Relaxed structures from a DFT study of these cases:
- an N dangling bond (backed by two Si) with added OH near the interface of Si4O5N2 on Si(001)
- an N dangling bond (backed by two Si) near the interface of Si4O5N2 on Si(001)

They can include metastable forms and reference structures, such as a clean host or a free molecule. Learned potentials proposed many of the starting structures, and made any amorphous part.

A periodic cell (H6N22O55Si154), relaxed in r2SCAN:
237
Lattice="11.5491 0 0 0 11.5491 0 -0.5436 -0.5228 28.8671" pbc="T T T"
O 10.906 7.295 0.163
O 0.389 11.345 0.302
O 3.299 11.319 0.325
Si 10.295 11.413 0.509
Si 2.199 3.544 0.65
Si 9.292 3.835 0.581
O 5.153 6.016 0.593
Si 4.941 11.245 0.628
Si 4.572 7.526 0.654
Si 5.2 3.277 0.827
Si 9.462 7.442 1.005
Si 2.271 7.578 1.013
Si 1.841 11.344 1.121
Si 9.555 1.782 1.82
O 5.553 8.066 1.838
Si 5.47 5.229 2.04
Si 1.788 5.515 2.016
Si 9.545 9.573 1.964
Si 5.484 1.45 2.136
Si 1.834 1.819 2.232
Si 9.371 5.512 2.233
Si 5.529 9.656 2.288
Si 1.813 9.414 2.376
Si 7.579 1.714 3.268
Si 11.351 1.854 3.413
Si 7.384 5.601 3.422
Si 11.4 5.553 3.426
Si 7.61 9.648 3.393
Si 3.643 5.553 3.502
Si 11.334 9.448 3.513
Si 3.694 1.718 3.63
Si 3.683 9.559 3.739
Si 7.492 3.644 4.737
Si 7.493 7.606 4.708
Si 7.579 -0.072 4.822
Si 11.352 7.492 4.811
Si 11.36 11.442 4.782
Si 3.695 3.681 4.914
Si 11.375 3.699 4.86
Si 3.693 7.506 4.872
Si 3.638 11.441 5.051
Si 9.404 7.528 6.136
Si 9.475 -0.11 6.193
Si 1.743 3.679 6.237
Si 5.639 3.668 6.216
Si 9.411 3.696 6.164
Si 1.731 7.529 6.186
Si 5.635 7.552 6.185
Si 5.653 11.422 6.222
Si 1.664 11.431 6.253
Si 9.416 5.626 7.541
Si 1.706 9.471 7.534
Si 9.443 9.475 7.509
Si 1.721 1.777 7.612
Si 5.622 1.763 7.594
Si 9.453 1.789 7.571
Si 1.742 5.625 7.578
Si 5.645 5.623 7.553
Si 5.613 9.478 7.552
Si 3.676 1.752 8.921
Si 7.534 1.758 8.943
Si 3.695 5.632 8.916
Si 7.531 5.628 8.949
Si 11.352 5.63 8.926
Si 3.645 9.495 8.87
Si 7.536 9.488 8.907
Si 11.355 9.483 8.903
Si 11.363 1.778 8.959
Si -0.176 -0.163 10.312
Si 3.658 -0.169 10.283
Si 7.523 -0.162 10.318
Si -0.176 3.695 10.295
Si 3.683 3.677 10.26
Si 7.521 3.681 10.275
Si -0.175 7.586 10.272
Si 3.659 7.596 10.254
Si 7.532 7.583 10.278
Si 9.436 3.645 11.618
Si 1.77 3.66 11.636
Si 5.597 3.686 11.628
Si 9.462 7.607 11.628
Si 5.584 7.663 11.606
Si 1.762 -0.17 11.687
Si 5.565 -0.16 11.66
Si 9.455 -0.155 11.682
Si 1.747 7.562 11.655
Si 9.48 5.616 12.842
Si 5.539 5.699 12.843
Si 5.564 1.759 13.015
Si 1.756 5.59 12.962
Si 1.746 1.756 13.06
Si 9.443 1.761 13.056
Si 1.804 9.464 13.081
Si 5.616 9.526 13.11
Si 9.449 9.495 13.075
Si 7.515 5.777 14.042
Si -0.214 5.441 14.248
Si 3.698 5.679 14.303
Si -0.184 1.71 14.442
Si 7.481 1.728 14.382
Si 3.676 1.812 14.435
Si -0.153 9.422 14.4
Si 3.715 9.462 14.528
Si 7.556 9.629 14.515
Si 7.33 3.862 15.288
Si -0.125 7.366 15.529
Si 7.526 7.553 15.589
Si 3.619 3.812 15.735
Si -0.183 -0.236 15.813
Si 3.74 -0.099 15.82
Si -0.263 3.616 15.834
Si 3.734 7.476 15.874
Si 7.624 -0.01 16.059
Si 9.069 3.865 16.75
Si 5.625 4.447 16.803
Si 9.484 7.091 16.773
Si 5.779 6.801 16.949
Si 1.684 6.881 16.931
Si 1.75 0.169 17.027
H 1.729 1.667 17.034
Si 1.711 4.369 17.051
Si 5.586 -0.04 17.317
N 9.282 5.436 17.41
Si 9.683 -0.032 17.483
O 8.308 2.766 17.785
O 1.37 7.849 18.231
O 5.368 10.111 18.215
N 5.66 1.342 18.438
O 6.043 3.954 18.35
N 9.764 7.644 18.412
O 10.245 1.127 18.538
O 2.015 3.671 18.512
O 6.28 6.98 18.508
O 9.469 10.246 18.471
Si 6.907 2.601 18.613
Si 9.696 6.016 18.945
Si 1.849 -0.054 19.364
Si 9.383 8.943 19.425
O 11.126 5.46 19.455
N 3.564 -0.103 19.619
O 3.416 8.668 19.563
Si 4.429 9.939 19.556
Si 1.807 8.376 19.691
Si 4.546 1.32 19.799
N 1.053 1.487 19.949
Si 7.132 7.065 19.888
Si 10.878 1.327 20.039
Si 1.937 3.04 20.01
N 7.796 8.667 20.02
O 7.414 2.321 20.118
N 8.48 5.926 20.123
N 1.187 9.992 20.061
N 3.495 2.53 20.566
O 1.355 7.109 20.683
O 7.562 -0.301 20.816
Si 0.453 5.7 20.811
O 10.368 9.031 20.767
O 5.411 9.706 20.82
O 10.606 0 20.914
O 10.162 2.506 20.908
O 1.333 4.306 20.901
H 6.138 6.836 20.937
Si 7.015 9.745 21.076
Si 7.051 1.185 21.243
Si -0.104 10.198 21.185
N 5.372 1.161 21.353
Si 9.014 5.651 21.727
N 10.75 5.878 22.024
H 2.893 0.551 22.094
Si 3.884 1.632 22.08
O 8.63 4.161 22.227
Si 9.255 2.677 22.264
O 8.009 1.65 22.464
O 8.098 6.698 22.559
O 7.316 9.274 22.612
O 0.531 10.383 22.679
Si 7.227 7.818 23.321
O 5.64 7.43 23.37
O 10.174 2.467 23.583
O 3.982 2.049 23.653
Si 10.956 6.205 23.703
O 1.079 4.154 23.757
H 0.254 3.666 23.9
O 10.815 7.78 24.064
Si 1 10.908 24.167
H 7.06 4.399 24.317
N 0.859 5.479 24.322
O 3.226 8.104 24.337
O 2.502 -0.04 24.369
O 9.652 5.554 24.447
O 0.032 0.561 24.641
Si 4.702 7.512 24.687
Si 3.581 1.058 24.916
N 7.836 7.751 24.923
Si 10.458 1.662 24.964
N 0.876 9.508 25.139
N 7.109 4.952 25.161
Si 8.384 6.086 25.315
O 4.899 0.267 25.434
O 4.597 6.027 25.372
Si 10.906 8.773 25.355
O 9.783 9.926 25.443
Si 2.195 8.521 25.539
O 9.175 0.926 25.609
N 5.374 8.614 25.826
O 10.964 2.799 25.988
Si 1.352 5.557 25.992
Si 7.053 8.827 26.039
N 7.26 10.549 26.029
O 3.026 1.967 26.134
Si 5.731 5.144 26.161
O 1.78 7.096 26.195
Si 8.882 11.015 26.255
O 2.485 4.497 26.433
Si 5.92 -0.083 26.661
O 10.87 7.911 26.716
O 2.957 9.381 26.662
N 5.1 3.672 26.794
N 8.868 6.145 26.942
Si 3.405 3.294 27.018
N 0.009 5.251 27.038
Si 4.451 9.096 27.179
O 6.485 1.294 27.306
Si -0.395 3.614 27.37
O 6.292 6.031 27.413
Si 10.454 6.507 27.429
O 7.456 8.376 27.554
O 9.214 11.017 27.844
Si 6.081 2.752 27.928
Si 7.624 6.788 27.947
N 5.097 10.532 27.89
O 0.731 2.809 28.19
O 4.369 7.878 28.22
O 9.903 3.593 28.358
O 7.441 3.442 28.468
H 1.21 7.304 28.524
N 3.195 2.981 28.733

A periodic cell (H6N22O55Si154), relaxed in r2SCAN:
237
Lattice="11.5491 0 0 0 11.5491 0 -0.5436 -0.5228 28.8671" pbc="T T T"
O 10.91 7.31 0.131
O 3.303 11.325 0.328
O 0.394 11.352 0.297
Si 10.3 11.424 0.504
Si 9.302 3.847 0.56
O 5.134 6.028 0.586
Si 4.561 7.54 0.648
Si 4.946 11.259 0.634
Si 2.194 3.56 0.657
Si 5.192 3.284 0.828
Si 9.476 7.456 0.996
Si 2.264 7.59 1.023
Si 1.843 11.354 1.122
Si 9.562 1.795 1.811
O 5.556 8.076 1.822
Si 5.468 5.241 2.031
Si 1.793 5.525 2.026
Si 9.555 9.583 1.961
Si 5.486 1.462 2.14
Si 1.835 1.829 2.234
Si 9.387 5.521 2.218
Si 5.535 9.663 2.285
Si 1.816 9.427 2.383
Si 7.585 1.722 3.263
Si 11.352 1.86 3.413
Si 7.394 5.606 3.405
Si 11.404 5.558 3.429
Si 7.617 9.65 3.388
Si 3.651 5.561 3.506
Si 11.337 9.456 3.517
Si 3.695 1.724 3.632
Si 3.69 9.564 3.739
Si 7.497 3.652 4.729
Si 7.499 7.607 4.701
Si 7.584 -0.068 4.816
Si 11.355 7.498 4.813
Si 11.361 11.449 4.785
Si 3.698 3.686 4.915
Si 11.377 3.702 4.861
Si 3.698 7.512 4.874
Si 3.641 11.446 5.051
Si 9.406 7.53 6.136
Si 9.476 -0.108 6.193
Si 1.745 3.682 6.237
Si 5.645 3.671 6.213
Si 9.412 3.7 6.162
Si 1.735 7.532 6.187
Si 5.641 7.553 6.182
Si 5.658 11.425 6.22
Si 1.667 11.433 6.253
Si 9.418 5.627 7.54
Si 1.708 9.473 7.535
Si 5.618 9.479 7.549
Si 9.444 9.476 7.508
Si 1.724 1.779 7.612
Si 5.627 1.765 7.591
Si 9.453 1.792 7.57
Si 1.744 5.627 7.578
Si 5.649 5.624 7.551
Si 3.681 1.751 8.92
Si 7.536 1.757 8.943
Si 3.698 5.631 8.914
Si 7.533 5.628 8.948
Si 11.354 5.629 8.925
Si 3.65 9.493 8.869
Si 7.538 9.487 8.908
Si 11.357 9.482 8.903
Si 11.364 1.777 8.958
Si -0.175 -0.164 10.31
Si 3.662 -0.171 10.283
Si 7.525 -0.163 10.319
Si -0.175 3.693 10.294
Si 3.686 3.675 10.26
Si 7.522 3.68 10.275
Si -0.174 7.584 10.271
Si 3.662 7.594 10.253
Si 7.532 7.58 10.278
Si 9.437 3.641 11.617
Si 1.771 3.656 11.634
Si 5.598 3.683 11.629
Si 9.463 7.603 11.628
Si 5.585 7.658 11.608
Si 1.764 -0.175 11.685
Si 5.567 -0.164 11.663
Si 9.456 -0.159 11.682
Si 1.748 7.556 11.653
Si 9.481 5.61 12.842
Si 5.539 5.693 12.847
Si 5.566 1.756 13.017
Si 1.755 5.584 12.961
Si 1.747 1.751 13.057
Si 9.444 1.757 13.055
Si 1.804 9.458 13.078
Si 5.618 9.518 13.112
Si 9.449 9.489 13.075
Si 7.517 5.771 14.044
Si -0.214 5.432 14.249
Si 3.695 5.671 14.305
Si -0.183 1.702 14.439
Si 7.482 1.723 14.384
Si 3.676 1.806 14.434
Si -0.152 9.412 14.398
Si 3.714 9.454 14.526
Si 7.558 9.617 14.518
Si 7.334 3.857 15.292
Si -0.126 7.356 15.529
Si 7.533 7.54 15.596
Si 3.613 3.803 15.739
Si -0.185 -0.245 15.807
Si 3.737 -0.107 15.815
Si -0.264 3.604 15.835
Si 3.731 7.468 15.873
Si 7.621 -0.019 16.057
Si 9.071 3.853 16.76
Si 5.621 4.439 16.8
Si 9.49 7.072 16.783
Si 5.777 6.792 16.947
Si 1.683 6.867 16.93
Si 1.747 0.161 17.022
H 1.728 1.659 17.033
Si 1.706 4.358 17.061
Si 5.58 -0.05 17.314
N 9.305 5.418 17.427
Si 9.679 -0.047 17.476
O 8.301 2.752 17.785
O 1.366 7.829 18.232
O 5.363 10.099 18.209
O 6.037 3.945 18.347
N 5.65 1.332 18.435
N 9.774 7.629 18.418
O 10.239 1.109 18.532
O 1.998 3.676 18.531
O 6.275 6.968 18.507
O 9.467 10.229 18.462
Si 6.897 2.591 18.612
Si 9.717 6.004 18.964
Si 1.841 -0.069 19.357
Si 9.383 8.93 19.422
O 11.142 5.459 19.496
N 3.557 -0.118 19.615
O 3.412 8.654 19.56
Si 4.424 9.926 19.55
Si 1.802 8.359 19.689
Si 4.536 1.306 19.797
N 1.043 1.467 19.944
Si 7.133 7.054 19.882
Si 10.866 1.311 20.035
Si 1.919 3.021 20.02
N 7.794 8.657 20.012
N 1.18 9.977 20.05
O 7.396 2.314 20.118
N 8.479 5.918 20.123
N 3.481 2.51 20.567
O 1.364 7.101 20.695
O 7.553 -0.31 20.808
O 10.364 9.018 20.765
O 5.406 9.691 20.814
O 10.601 -0.016 20.913
O 10.139 2.49 20.889
O 1.304 4.256 20.942
Si 0.464 5.686 20.87
H 6.141 6.829 20.935
Si 7.011 9.735 21.067
Si 7.041 1.176 21.241
Si -0.106 10.183 21.177
N 5.361 1.144 21.353
Si 9 5.636 21.728
N 10.725 5.879 22.04
H 2.887 0.524 22.093
Si 3.871 1.611 22.076
O 8.621 4.146 22.229
Si 9.251 2.662 22.259
O 7.994 1.641 22.46
O 8.077 6.668 22.577
O 7.312 9.259 22.602
O 0.547 10.36 22.665
O 1.82 5.752 23.296
Si 7.215 7.81 23.318
O 5.62 7.436 23.373
H 2.234 6.619 23.462
O 3.952 2.039 23.649
O 10.174 2.435 23.556
Si 10.893 6.222 23.715
O 10.685 7.826 23.981
Si 1.007 10.882 24.154
H 7.055 4.38 24.34
N 0.815 5.571 24.343
O 3.198 8.065 24.347
O 2.51 -0.073 24.38
O 9.644 5.55 24.501
O 0.04 0.53 24.627
Si 4.705 7.515 24.704
Si 3.573 1.045 24.917
Si 10.486 1.661 24.932
N 7.808 7.751 24.928
N 0.865 9.46 25.108
N 7.092 4.951 25.173
Si 8.356 6.092 25.329
Si 10.87 8.764 25.298
O 4.904 0.278 25.434
O 4.592 6.033 25.383
O 9.774 9.931 25.446
O 9.198 0.935 25.602
Si 2.184 8.513 25.582
N 5.358 8.637 25.825
O 11.012 2.767 25.973
Si 1.357 5.572 25.998
Si 7.043 8.843 26.04
N 7.261 10.563 26.029
O 3.018 1.958 26.134
Si 5.72 5.144 26.176
Si 8.887 11.034 26.25
O 1.887 7.08 26.286
O 2.477 4.486 26.417
O 10.882 7.874 26.643
O 2.955 9.431 26.646
Si 5.925 -0.068 26.662
N 5.09 3.672 26.799
Si 3.395 3.288 27.018
N -0.019 5.25 26.971
N 8.84 6.159 26.952
Si 4.441 9.125 27.181
O 6.494 1.307 27.307
Si -0.398 3.606 27.334
O 6.274 6.042 27.423
Si 10.436 6.506 27.398
O 7.432 8.389 27.558
O 9.215 11.026 27.842
Si 6.076 2.759 27.934
N 5.098 10.552 27.892
Si 7.605 6.804 27.96
O 0.721 2.844 28.202
O 4.343 7.903 28.215
O 9.882 3.595 28.301
O 7.426 3.46 28.482
H 1.19 7.311 28.54
N 3.187 2.982 28.733

A periodic cell (H6N22O55Si154), relaxed in r2SCAN:
237
Lattice="11.5491 0 0 0 11.5491 0 -0.5436 -0.5228 28.8671" pbc="T T T"
O 10.917 7.287 0.159
O 0.395 11.343 0.294
O 3.305 11.318 0.315
Si 10.3 11.407 0.496
Si 2.21 3.545 0.637
Si 9.303 3.839 0.581
O 5.159 6.018 0.587
Si 4.577 7.527 0.646
Si 4.948 11.246 0.616
Si 5.218 3.28 0.82
Si 9.471 7.438 0.997
Si 2.276 7.578 1.004
Si 1.847 11.344 1.111
Si 9.561 1.779 1.808
O 5.558 8.068 1.83
Si 5.476 5.232 2.035
Si 1.792 5.514 2.006
Si 9.551 9.57 1.955
Si 5.491 1.451 2.126
Si 1.839 1.82 2.221
Si 9.367 5.514 2.234
Si 5.534 9.659 2.279
Si 1.818 9.413 2.367
Si 7.585 1.714 3.259
Si 11.355 1.853 3.403
Si 7.384 5.605 3.422
Si 11.402 5.552 3.417
Si 7.615 9.648 3.384
Si 3.645 5.553 3.494
Si 11.339 9.447 3.506
Si 3.699 1.719 3.619
Si 3.687 9.56 3.73
Si 7.494 3.644 4.73
Si 7.494 7.609 4.705
Si 7.582 -0.071 4.814
Si 11.354 7.491 4.804
Si 11.363 11.442 4.774
Si 3.697 3.68 4.906
Si 11.377 3.697 4.851
Si 3.696 7.506 4.864
Si 3.64 11.443 5.041
Si 9.406 7.528 6.13
Si 9.478 -0.111 6.186
Si 1.744 3.678 6.228
Si 5.64 3.668 6.209
Si 9.413 3.696 6.156
Si 1.733 7.529 6.179
Si 5.635 7.553 6.18
Si 1.667 11.431 6.245
Si 5.655 11.422 6.214
Si 5.645 5.623 7.545
Si 9.416 5.625 7.534
Si 1.707 9.471 7.527
Si 5.613 9.479 7.546
Si 9.443 9.475 7.503
Si 1.722 1.777 7.605
Si 5.622 1.763 7.587
Si 9.453 1.789 7.564
Si 1.743 5.624 7.57
Si 3.677 1.751 8.915
Si 7.534 1.757 8.936
Si 3.695 5.631 8.909
Si 7.531 5.628 8.942
Si 11.352 5.629 8.918
Si 3.645 9.495 8.864
Si 7.535 9.488 8.902
Si 11.356 9.483 8.897
Si 11.363 1.778 8.952
Si 3.657 7.595 10.247
Si -0.177 -0.163 10.305
Si 3.656 -0.169 10.278
Si 7.521 -0.161 10.313
Si -0.177 3.695 10.288
Si 3.682 3.676 10.255
Si 7.519 3.68 10.27
Si -0.176 7.585 10.265
Si 7.529 7.581 10.273
Si 9.434 3.645 11.611
Si 1.768 3.659 11.63
Si 5.595 3.686 11.624
Si 1.745 7.56 11.647
Si 9.46 7.607 11.621
Si 5.58 7.661 11.602
Si 1.761 -0.171 11.681
Si 5.562 -0.16 11.656
Si 9.453 -0.155 11.675
Si 9.477 5.615 12.835
Si 5.534 5.698 12.842
Si 5.56 1.758 13.012
Si 9.44 1.761 13.049
Si 1.753 5.589 12.956
Si 1.743 1.756 13.053
Si 1.8 9.463 13.073
Si 5.612 9.524 13.105
Si 9.445 9.495 13.068
Si 7.513 5.779 14.036
Si -0.217 5.441 14.242
Si 3.69 5.676 14.304
Si -0.187 1.71 14.434
Si 7.477 1.726 14.376
Si 3.67 1.813 14.432
Si -0.156 9.422 14.393
Si 3.709 9.46 14.521
Si 7.553 9.625 14.509
Si 7.324 3.862 15.278
Si -0.129 7.366 15.522
Si 7.527 7.551 15.588
Si 3.607 3.809 15.741
Si -0.191 -0.235 15.805
Si 3.728 -0.101 15.812
Si -0.268 3.615 15.827
Si 3.73 7.476 15.87
Si 7.618 -0.015 16.053
Si 9.063 3.86 16.74
Si 5.619 4.447 16.793
Si 9.485 7.086 16.773
Si 5.777 6.8 16.944
Si 1.679 6.885 16.925
Si 1.74 0.173 17.023
H 1.726 1.672 17.039
Si 1.697 4.376 17.056
Si 5.575 -0.044 17.304
N 9.286 5.428 17.406
Si 9.676 -0.041 17.476
O 8.298 2.759 17.768
O 1.36 7.85 18.226
O 5.359 10.109 18.206
O 6.037 3.954 18.34
N 5.642 1.344 18.418
N 9.774 7.631 18.414
O 10.235 1.12 18.53
O 1.973 3.711 18.543
O 6.28 6.97 18.504
O 9.472 10.232 18.461
Si 6.896 2.597 18.596
Si 9.699 6.002 18.942
Si 1.836 -0.057 19.36
Si 9.384 8.933 19.422
O 11.132 5.435 19.454
Si 4.423 9.936 19.548
N 3.553 -0.107 19.608
O 3.408 8.666 19.556
Si 1.799 8.377 19.684
Si 4.533 1.317 19.782
N 1.037 1.488 19.949
Si 7.134 7.053 19.882
Si 10.857 1.325 20.035
Si 1.921 3.034 20.017
N 7.795 8.656 20.011
O 7.4 2.311 20.097
N 8.483 5.915 20.118
N 1.179 9.991 20.061
N 3.48 2.522 20.564
O 1.352 7.103 20.675
O 7.554 -0.31 20.794
Si 0.44 5.706 20.811
O 10.366 9.025 20.767
O 5.406 9.697 20.809
O 10.592 -0.007 20.903
O 10.137 2.501 20.897
H 6.141 6.822 20.932
O 1.339 4.302 20.968
Si 7.011 9.737 21.065
Si 7.04 1.176 21.221
Si -0.112 10.198 21.186
N 5.361 1.147 21.331
Si 9.011 5.64 21.726
N 10.748 5.873 22.023
H 2.893 0.523 22.083
Si 3.88 1.605 22.068
O 8.617 4.154 22.223
Si 9.236 2.665 22.264
O 7.974 1.65 22.446
O 8.102 6.696 22.551
O 7.316 9.269 22.6
O 0.523 10.395 22.678
H 1.472 4.124 23.04
Si 7.232 7.814 23.315
O 5.645 7.425 23.361
O 3.963 2.046 23.635
O 10.128 2.417 23.569
Si 10.962 6.17 23.709
O 0.937 4.077 23.845
O 10.836 7.749 24.071
Si 0.999 10.916 24.169
H 7.085 4.372 24.327
N 0.904 5.475 24.292
O 3.235 8.103 24.323
O 2.512 -0.052 24.363
O 9.655 5.531 24.444
O 0.054 0.577 24.656
Si 4.71 7.51 24.68
Si 3.583 1.051 24.909
N 7.842 7.744 24.915
Si 10.467 1.679 24.953
N 0.88 9.506 25.127
N 7.116 4.949 25.156
Si 8.393 6.079 25.31
Si 10.915 8.762 25.348
O 4.91 0.27 25.417
O 4.604 6.025 25.364
O 9.787 9.91 25.426
Si 2.202 8.522 25.523
O 9.192 0.913 25.602
N 5.381 8.611 25.818
O 10.921 2.799 26.011
Si 1.368 5.553 25.978
Si 7.062 8.824 26.031
N 7.269 10.545 26.017
O 3.037 1.965 26.127
Si 5.74 5.142 26.155
O 1.786 7.095 26.173
Si 8.895 11.009 26.239
O 2.503 4.497 26.423
Si 5.93 -0.086 26.646
O 2.964 9.379 26.649
O 10.881 7.917 26.721
N 5.112 3.669 26.786
N 8.88 6.146 26.935
Si 3.417 3.291 27.012
N 0.022 5.254 27.017
Si 4.457 9.095 27.168
O 6.491 1.289 27.296
Si -0.39 3.62 27.367
O 6.301 6.03 27.405
Si 10.467 6.508 27.422
O 7.463 8.373 27.547
O 9.221 10.997 27.833
Si 6.1 2.751 27.916
Si 7.635 6.787 27.939
N 5.102 10.532 27.876
O 0.753 2.817 28.169
O 4.374 7.878 28.212
O 7.472 3.432 28.439
O 9.945 3.636 28.405
H 1.219 7.304 28.514
N 3.211 2.979 28.727

A periodic cell (H6N22O55Si154), relaxed in r2SCAN:
237
Lattice="11.5491 0 0 0 11.5491 0 -0.5436 -0.5228 28.8671" pbc="T T T"
O 10.903 7.307 0.141
O 3.295 11.331 0.323
O 0.386 11.356 0.292
Si 10.291 11.425 0.494
Si 9.29 3.849 0.564
O 5.134 6.028 0.585
Si 4.559 7.541 0.645
Si 4.938 11.259 0.622
Si 2.188 3.56 0.651
Si 5.191 3.285 0.824
Si 9.464 7.456 0.996
Si 2.26 7.59 1.009
Si 1.835 11.356 1.115
Si 9.552 1.794 1.806
O 5.545 8.075 1.829
Si 5.462 5.241 2.029
Si 1.784 5.527 2.017
Si 9.545 9.586 1.955
Si 5.479 1.46 2.133
Si 1.826 1.83 2.228
Si 9.373 5.523 2.22
Si 5.526 9.666 2.279
Si 1.807 9.426 2.37
Si 7.576 1.723 3.259
Si 11.343 1.862 3.407
Si 7.382 5.609 3.408
Si 11.395 5.561 3.422
Si 7.608 9.654 3.383
Si 3.641 5.563 3.5
Si 11.33 9.458 3.508
Si 3.687 1.727 3.625
Si 3.679 9.568 3.73
Si 7.488 3.653 4.727
Si 7.489 7.612 4.698
Si 7.574 -0.065 4.813
Si 11.346 7.501 4.806
Si 11.353 11.45 4.778
Si 3.689 3.688 4.909
Si 11.369 3.705 4.855
Si 3.689 7.516 4.867
Si 3.631 11.449 5.044
Si 9.398 7.534 6.13
Si 1.658 -0.112 6.248
Si 9.468 -0.105 6.188
Si 1.737 3.684 6.231
Si 5.635 3.674 6.208
Si 9.405 3.702 6.157
Si 1.726 7.536 6.18
Si 5.631 7.558 6.177
Si 5.648 11.427 6.214
Si 5.64 5.628 7.545
Si 9.41 5.631 7.534
Si 1.7 9.476 7.529
Si 5.609 9.483 7.545
Si 9.435 9.479 7.504
Si 1.715 1.782 7.607
Si 5.617 1.768 7.586
Si 9.445 1.794 7.565
Si 1.736 5.63 7.572
Si 3.672 1.755 8.915
Si 7.527 1.761 8.937
Si 3.689 5.635 8.909
Si 7.524 5.632 8.943
Si 11.345 5.633 8.919
Si 3.64 9.497 8.864
Si 7.529 9.491 8.903
Si 11.348 9.486 8.898
Si 11.356 1.781 8.953
Si 3.653 7.598 10.248
Si -0.183 -0.16 10.306
Si 3.652 -0.167 10.278
Si 7.516 -0.159 10.314
Si -0.183 3.698 10.288
Si 3.677 3.679 10.254
Si 7.513 3.683 10.269
Si -0.182 7.588 10.266
Si 7.524 7.584 10.274
Si 9.428 3.646 11.611
Si 1.763 3.66 11.629
Si 5.59 3.687 11.624
Si 1.74 7.561 11.648
Si 9.455 7.608 11.623
Si 5.576 7.662 11.603
Si 1.756 -0.17 11.68
Si 5.558 -0.159 11.657
Si 9.448 -0.154 11.677
Si 9.472 5.615 12.836
Si 5.531 5.698 12.842
Si 5.557 1.76 13.012
Si 9.435 1.762 13.05
Si 1.748 5.588 12.957
Si 1.739 1.757 13.053
Si 1.796 9.463 13.073
Si 5.609 9.524 13.106
Si 9.441 9.495 13.069
Si 7.509 5.776 14.039
Si -0.222 5.437 14.243
Si 3.687 5.674 14.302
Si -0.191 1.708 14.434
Si 7.474 1.727 14.378
Si 3.667 1.813 14.431
Si -0.16 9.419 14.393
Si 3.706 9.46 14.521
Si 7.55 9.623 14.512
Si 7.324 3.861 15.285
Si -0.133 7.362 15.522
Si 7.526 7.547 15.592
Si 3.604 3.809 15.741
Si -0.192 -0.238 15.803
Si 3.729 -0.101 15.811
Si -0.271 3.611 15.829
Si 3.727 7.474 15.867
Si 7.614 -0.015 16.052
Si 9.062 3.857 16.749
Si 5.615 4.444 16.796
Si 9.485 7.079 16.778
Si 5.771 6.798 16.943
Si 1.677 6.88 16.922
Si 1.74 0.171 17.019
H 1.722 1.669 17.033
Si 1.695 4.371 17.059
Si 5.573 -0.044 17.307
N 9.292 5.423 17.417
Si 9.673 -0.044 17.472
O 8.295 2.757 17.777
O 1.36 7.85 18.217
O 5.356 10.106 18.204
O 6.032 3.951 18.344
N 5.643 1.34 18.428
N 9.773 7.629 18.416
O 10.231 1.114 18.527
O 1.976 3.7 18.541
O 6.269 6.972 18.503
O 9.466 10.229 18.455
Si 6.893 2.596 18.605
Si 9.704 6.002 18.954
Si 1.835 -0.062 19.354
Si 9.38 8.932 19.419
O 11.129 5.439 19.482
Si 4.419 9.932 19.547
N 3.551 -0.111 19.61
O 3.405 8.662 19.554
Si 1.795 8.37 19.679
Si 4.532 1.312 19.791
N 1.034 1.477 19.943
Si 7.126 7.058 19.88
Si 10.855 1.317 20.031
Si 1.911 3.024 20.017
N 7.79 8.66 20.007
N 1.173 9.986 20.047
O 7.394 2.316 20.109
N 8.472 5.919 20.119
N 3.472 2.513 20.569
O 1.345 7.103 20.668
O 7.55 -0.307 20.801
Si 0.444 5.702 20.846
O 10.36 9.022 20.763
O 5.403 9.698 20.808
O 10.59 -0.01 20.906
O 10.136 2.498 20.887
H 6.134 6.832 20.932
O 1.316 4.274 20.966
Si 7.007 9.738 21.064
Si 7.04 1.178 21.233
Si -0.113 10.191 21.176
N 5.36 1.15 21.344
Si 8.995 5.643 21.725
N 10.725 5.879 22.033
H 2.896 0.503 22.087
Si 3.869 1.598 22.07
O 8.613 4.153 22.223
Si 9.245 2.67 22.257
O 7.99 1.646 22.454
O 8.08 6.684 22.566
O 7.311 9.267 22.599
O 0.533 10.377 22.663
H 1.992 4.76 23.01
Si 7.213 7.817 23.318
O 1.847 5.65 23.362
O 5.625 7.436 23.366
O 3.926 2.052 23.638
O 10.168 2.447 23.553
Si 10.898 6.191 23.717
O 10.729 7.79 24.013
Si 0.996 10.892 24.156
H 7.046 4.39 24.335
N 0.779 5.438 24.345
O 3.221 8.136 24.334
O 2.5 -0.061 24.372
O 9.628 5.541 24.487
O 0.037 0.55 24.624
Si 4.687 7.526 24.683
Si 3.564 1.051 24.914
Si 10.473 1.67 24.932
N 7.813 7.756 24.924
N 0.86 9.479 25.112
N 7.084 4.958 25.17
Si 8.351 6.095 25.326
Si 10.879 8.764 25.312
O 4.9 0.287 25.42
O 4.582 6.042 25.372
O 9.77 9.926 25.433
Si 2.189 8.519 25.544
O 9.187 0.931 25.587
N 5.359 8.631 25.823
O 10.983 2.777 25.98
Si 1.343 5.562 25.989
Si 7.039 8.842 26.038
N 7.255 10.563 26.022
O 3.013 1.968 26.128
Si 5.708 5.158 26.168
O 1.853 7.078 26.216
Si 8.882 11.029 26.237
O 2.473 4.491 26.42
Si 5.917 -0.068 26.651
O 10.875 7.894 26.671
O 2.938 9.407 26.658
N 5.084 3.681 26.794
N 8.84 6.161 26.949
Si 3.392 3.294 27.018
N -0.024 5.256 26.98
Si 4.433 9.118 27.171
O 6.482 1.309 27.297
Si -0.408 3.613 27.34
O 6.27 6.048 27.418
Si 10.433 6.514 27.406
O 7.437 8.393 27.556
O 9.212 11.028 27.83
Si 6.071 2.763 27.924
N 5.086 10.553 27.879
Si 7.602 6.807 27.955
O 0.72 2.844 28.192
O 4.353 7.904 28.218
O 9.885 3.605 28.323
O 7.426 3.458 28.47
H 1.195 7.307 28.521
N 3.184 2.983 28.731
